Computed values

## amorphous phase of InGaZnO4 (270 K/ps quench), Ga atom (neighbours O at 1.81, 1.84 and 1.94 Å; H at 1.54 Å; nearest metal In at 2.94 Å; 1.54 Å from the defect) at an O vacancy holding one H (charge -1; as H on metal; the missing O was bonded to 2 In and 1 Ga; nearest metals In at 1.8 Å, Ga at 2.1 Å, In at 2.4 Å, In at 3.5 Å and Ga at 3.5 Å)
HSE06 ΔSCF on r2SCAN geometries results
remark: not checked against measurements; a learned potential made the glass; it may ionize in a larger cell; metals trap two of the electrons, and in HSE06 such forms are almost never as stable as charge +1; without the cell's charged background, about 0.2 eV higher per unit of positive charge
Ga 2p core-level binding energy shift relative to the Ga average in the defect-free film: -0.42 eV